* Ga2Al3P4As (Cm): PET-MAD-S 1.6 (machine-learned potential) Debye temperature (elastic) 448.6 K
* PtNiSi2, slab model of the (110) surface, t ≈ 9 Å, outermost Ni atoms replaced with Ru: GGA-PBE electronic DOS in a window of about ±0.2 eV centered on the Fermi energy 0.372 states/eV per atom
* PbSi5 (P3m1), Ga incorporated on the Pb sublattice (GaPb), 1/4 substitution: r²SCAN electronic DOS in a window of about ±0.4 eV centered on the Fermi energy 0.088 states/eV per atom
* C40 NbSi2 (P6422), (0001) surface, 6.6 Å film: RPBE work function Φ 3.96 eV [experimental value: NbSi2 (P6222): work function 4.34 eV]
* rock-salt PbTe (Fm-3m), (110) surface, 18.2 Å film: r2SCAN+rVV10 IP 4.86 eV [experimental value: PbTe (Fm-3m): ionisation energy 5 eV (sum of gap and electron affinity)]
* KNi2S2 (I4/mmm), (101) surface, 3.7 Å film: GGA-PBE E_surf 0.25 J/m²
* Ti4NbRu5 (P4/m), (101) surface, 11.2 Å film: r2SCAN+rVV10 (remark: doubtful: it includes the strain energy of another functional's geometry) E_surf 3.28 J/m²
* TiNbSi4 (Amm2): vdW-DF-cx electronic DOS in a window of about ±0.4 eV centered on the Fermi energy 0.410 states/eV per atom
* fluorite-type NiSi2, Sb incorporated on the Si sublattice (SbSi), 1/16 substitution: GGA-PBEsol (remark: doubtful: it includes the strain energy of another functional's geometry) ΔE_sub 1.83 eV
* GeSiO4 (Cmmm), Cl substituting for O (next to 2 Ge and 1 Si), 1 in 16: GGA-PBEsol ΔE_sub 7.08 eV
* white tin (Sn): GGA-PBE electronic DOS in a window of about ±0.4 eV centered on the Fermi energy 0.499 states/eV per atom
* W4S7Te (P3m1), P incorporated on the S sublattice (PS) (site 2 of 7), 1/21 substitution: PBE+D3(BJ) ΔE_sub 1.50 eV
* alpha-PbO (P4/nmm), 2D slab, N = 3 layers: HSE06@PBE calculated band gap E_g 2.48 eV [experimental value: bulk PbO (litharge (α, tetragonal), P4/nmm): band gap 1.9 eV]
* Janus SnSSe (P3m1): r2SCAN+D3(BJ) a 3.743 Å, lattice parameter c 6.084 Å, ρ 5.169 g/cc, average nearest-neighbor distance 2.628 Å, mean layer spacing 6.084 Å
* PbZrBr6 (P312), sheet, 3 layers: HSE06@PBE IP 7.46 eV
* CoAg(11-20) surface (P-6m2), 6.7 Å slab: GGA-PBEsol electronic DOS in a window of about ±0.2 eV centered on the Fermi energy 1.194 states/eV per atom, spin polarization near E_F -73.32 %, maximum local spin moment 1.831 Bohr magnetons
* Tl2ZnGeSe4 (I-42m), (100) surface, 4.0 Å film: PET-OMAD-S (machine-learned potential) E_surf 0.24 J/m²
* Cd2SeTe (P-4m2), neutral Cd-on-Te antisite (CdTe), 32-atom cell, chemical potentials of the pure elements: DFT-LDA (remark: doubtful: it includes the strain energy of another functional's geometry) energy of formation 2.69 eV
* SnSi2 (Imm2): HSE06@PBE calculated lowest direct bandgap 1.214 eV
* HfZrSe4 (C2/m): PET-OMat-S+D3(BJ) (machine-learned potential) E_form -1.34 eV/atom
* Ag2CuAl (Cm): r²SCAN mean atomic volume 15.1 A^3/atom
* chalcopyrite MgSiN2(110) surface (I-42d), 4.9 Å slab: GGA-PBEsol average nearest-neighbor distance 1.767 Å, film thickness (nucleus to nucleus) 3.618 Å, shortest interatomic contact 1.643 Å
* CoCuAl(110) surface (F-43m), 9.7 Å slab: GGA-PBE electronic DOS in a window of about ±0.2 eV centered on the Fermi energy 0.828 states/eV per atom, spin polarization near E_F -44.48 %, maximum local spin moment 1.134 Bohr magnetons
* hexagonal Na3Sb (P63/mmc), (0001) surface, 9.5 Å film: GGA-PBE IP 2.87 eV [experimental value: Na3Sb (P63/mmc): ionisation energy 3.1 eV (film, effective photoemission threshold of photocathode)]